Simulation summary

DFT (PBEsol) run on ordered KBr0.5Cl0.5 (space group P4/mmm, no. 123), neutral vacancy on the Cl sublattice, 32-atom cell, from the pure elements finished: formation energy E_f = 4.4 eV
PET-OMat-S (machine-learned potential) run on ordered Hf0.2Zr0.8N (space group R-3m, no. 166), neutral vacancy on the Zr sublattice (site 1 of 2), 30-atom cell, from the pure elements finished: formation energy E_f = 3.0 eV
MACE-MPA-0 (machine-learned potential) run on ordered Ga0.5Al0.5Sb (space group C2/m, no. 12), neutral H interstitial, 32-atom cell, from the pure elements finished: formation energy E_f = 0.3 eV
DFT (PBEsol) run on Cd2MgS3 (space group P3m1, no. 156), neutral vacancy on the S sublattice (next to 1 Cd and 3 Mg), 24-atom cell, from the pure elements finished: formation energy E_f = 3.5 eV
DFT (PBE) run on silver(II) oxide (AgO) (space group P42/mmc, no. 131), neutral vacancy on the Ag sublattice, 32-atom cell, O-rich finished: formation energy E_f = 0.8 eV
DFT (PBE) run on CaIn2As2 (space group P63/mmc), neutral In-on-Ca antisite, 30-atom cell, from the pure elements finished: formation energy E_f = 2.7 eV
MACE-MPA-0 (machine-learned potential) run on Mg2GeSiN4 (space group Pc), neutral Si-on-Ge antisite, 32-atom cell, from the pure elements finished: formation energy E_f = -2.4 eV
AM05 run on Sn2Si6C7Ge (space group P3m1, no. 156), neutral vacancy on the C sublattice (site 7 of 7), 48-atom cell, from the pure elements (remark: doubtful: it includes the strain energy of another functional's geometry) finished: formation energy E_f = 3.6 eV
DFT (PBEsol) run on FePtNi6 (space group P4/mmm, no. 123), neutral vacancy on the Fe sublattice, 32-atom cell, from the pure elements finished: formation energy E_f = 2.1 eV
DFT-LDA run on cuprite-type silver oxide, neutral vacancy on the Ag sublattice, 48-atom cell, Ag-rich finished: formation energy E_f = 0.5 eV
DFT (PBE) run on ScHfSi (space group P63/mmc, no. 194), neutral vacancy on the Hf sublattice, 36-atom cell, from the pure elements (remark: doubtful: it includes the strain energy of another functional's geometry) finished: formation energy E_f = -0.2 eV
PET-OMat-S (machine-learned potential) run on ScAuGe (space group P63mc), neutral Au-on-Sc antisite, 36-atom cell, from the pure elements finished: formation energy E_f = 2.8 eV
DFT (PBE) run on petříčekite (copper diselenide), neutral Se-on-Cu antisite defect, 24-atom cell, Se-rich (remark: doubtful: it includes the strain energy of another functional's geometry) finished: formation energy E_f = 1.8 eV
PET-OMat-S (machine-learned potential) run on SnSb2S2Te2 (space group R-3m, no. 166), neutral vacancy on the Sb sublattice, 28-atom cell, from the pure elements finished: formation energy E_f = -0.1 eV
DFT (PBE) run on Hf2TiSnO8 (space group Immm, no. 71), neutral vacancy on the O sublattice (next to 1 Hf, 1 Sn and 1 Ti), 24-atom cell, from the pure elements (remark: doubtful: it includes the strain energy of another functional's geometry) finished: formation energy E_f = 3.7 eV
PET-OMAD-S (machine-learned potential) run on Pb5CdTe6 (space group P-1, no. 2), neutral vacancy on the Te sublattice (next to 6 Pb), 24-atom cell, from the pure elements finished: formation energy E_f = 1.8 eV